{"formula": "InSnSb", "sg": "P3m1, No. 156", "xc": "PBEsol", "cell volume per atom [Å^3/atom]": 28}
{"formula": "Pb7S2Se2Te3", "sg": "P-1, No. 2", "case": "neutral Pb_Se defect, 28 atoms per supercell", "xc": "r2SCAN", "average displacement of first-nearest-neighbor atoms away from the defect site [Å]": 0.050, "max. displacement of host atoms [Å]": 0.259}
{"formula": "MgAs4", "sg": "P21/c", "xc": "HSE06", "strong-absorption onset (α = 10 μm⁻¹) [eV]": 2.258, "optical reflectance for 589 nm light [%]": 34.19, "refractive index at 589 nm": 3.776, "imaginary refractive index (589 nm)": 0.374, "refractive index at 193 nm": 1.776, "imaginary refractive index (193 nm)": 2.648}
{"formula": "V11Ir (001)", "sg": "Immm, No. 71", "case": "slab thickness = 12.5 Å", "xc": "vdW-DF-C09", "vacuum work function [eV]": 4.4}
{"formula": "LiMgH3", "sg": "R-3", "case": "Co substituting for Li, 1 in 8", "xc": "WC", "total magnetic moment per cell [μB]": 2, "largest single-site spin moment (m_max) [μB]": 1.561}
{"formula": "LiTaIrAl", "sg": "F-43m", "case": "(110) surface, 19.4 Å film", "xc": "r2SCAN", "computed band gap Eg [eV]": 0.0}
{"formula": "YNb2Ru3", "sg": "P4/mmm, No. 123", "xc": "MS1", "remark": "doubtful: it includes the strain energy of another functional's geometry", "formation energy from the elements [eV per atom]": -0.3}
{"formula": "Hf2Pt2AlSb", "sg": "I-42d, No. 122", "xc": "N12", "cell volume per atom [Å^3/atom]": 20}
{"formula": "CdZn2Te3", "sg": "C222_1, No. 20", "case": "Ga_Zn defect (site 2 of 2), site fraction 1/8", "xc": "LDA", "substitution energy E_sub [eV]": 1.0}
{"formula": "FeIr2", "sg": "C2/m", "xc": "r2SCAN", "remark": "not the ground state", "closest atom–atom distance [Å]": 2.643}
{"formula": "RhPt5", "sg": "P4/mmm, No. 123", "xc": "PET-MAD-S 1.6 (machine-learned potential)", "remark": "without LO-TO splitting", "highest phonon wavenumber at q = 0 (without LO–TO splitting) [cm^-1]": 204}
{"formula": "Y3CuAl3", "sg": "P-1, No. 2", "case": "Ga_Al defect (next to 2 Al), site fraction 1/12", "xc": "HSE06", "density of electronic states g(E) within roughly 0.4 eV on either side of the Fermi level [states/eV per atom]": 0.556}
{"formula": "Ga2GeO5", "sg": "Pnnm, No. 58", "case": "Sn_Ga defect (6-fold site), site fraction 1/8", "xc": "LDA", "remark": "doubtful: it includes the strain energy of another functional's geometry", "substitution energy E_sub [eV]": 2.3}
{"formula": "Mg2Zn3SSe4", "sg": "R3m, No. 160", "xc": "PET-OMat-S (machine-learned potential)", "remark": "without LO-TO splitting", "highest phonon wavenumber at q = 0 (without LO–TO splitting) [cm^-1]": 325}
{"formula": "La2Ag3Zn4In", "sg": "P-4m2, No. 115", "case": "neutral La_Ag defect (4-fold site), 30 atoms per supercell", "xc": "r2SCAN", "density of electronic states g(E) within roughly 0.4 eV on either side of the Fermi level [states/eV per atom]": 0.633}
{"formula": "NiCu2Sn4 (001)", "sg": "C2/m, No. 12", "case": "slab thickness = 10.3 Å", "xc": "SevenNet-0 (machine-learned potential)", "E_surf [J/m^2]": 0.4}